compound	space group	system	theory	result
wurtzite AlN	P63mc	Ti on Al's site next to Y on Al's site, charge 0, spin 1/2, about Cs symmetry, nucleus: Al with 4 N at 1.87 to 1.90 Å, 3.17 Å from the atom with the most spin, mean of 2 alike	DFT-HSE06	quadrupole coupling eQVzz/h of ²⁷Al 1.90 MHz; field-gradient asymmetry η 0.62; net spin on the atom (in its Voronoi cell) 0.004 electrons; net s spin on the atom (in its PAW sphere) 0.002 electrons; net p spin on the atom (in its PAW sphere) 0.002 electrons
α-Al₂O₃	No. 167	complex formed by substitutional Ca on the Al site and substitutional F on the O site, charge +1, spin 1/2, about C1 symmetry, nucleus: Al with 6 O at 1.85 to 1.97 Å, 1.87 Å from the atom with the most spin	DFT-HSE06	quadrupole coupling eQVzz/h of ²⁷Al 1.26 MHz; field-gradient asymmetry η 0.63; net spin on the atom (in its Voronoi cell) -0.004 electrons; net s spin on the atom (in its PAW sphere) -0.001 electrons; net p spin on the atom (in its PAW sphere) -0.003 electrons; net d spin on the atom (in its PAW sphere) -0.001 electrons
hexagonal GaN	-	complex formed by substitutional Al on the Ga site and substitutional Mn on the Ga site, charge -1, spin 5/2, about C1 symmetry, nucleus: Al with 4 N at 1.85 to 1.91 Å, part of the defect, 3.18 Å from the atom with the most spin	DD-PBE0 on HSE06 geometries	quadrupole coupling eQVzz/h of ²⁷Al -3.93 MHz; net spin on the atom (in its Voronoi cell) 0.011 electrons
4H-SiC	P63mc	Al on Si's site next to B on C's site, 4H polytype, charge -1, spin 1/2, on the hexagonal site of Si and the quasi-cubic site of C, about Cs symmetry, nucleus: Al with 3 C at 1.96 Å and 1 B at 2.12 Å, part of the defect, 2.12 Å from the atom with the most spin	DD-PBE0 on HSE06 geometries	quadrupole coupling eQVzz/h of ²⁷Al 10.4 MHz; net spin on the atom (in its Voronoi cell) 0.141 electrons